polar orthorhombic (Pca21) HfO2 with Gd on 6.25% of the cation sites and compensating vacancies on 1.56% of the O sites, (111) film at +3% biaxial strain, one quasi-random Hf30Gd2O63 cell, uniform polarization reversal with oxygen crossing the cation planes, through Pbcm by LDA (remark: the same calculation in r2SCAN+rVV10 missed its lab check; real films switch at far lower fields) -> intrinsic coercive field from the path's steepest slope (forward) 22.2 MV/cm, intrinsic coercive field from the path's steepest slope (backward) 20.7 MV/cm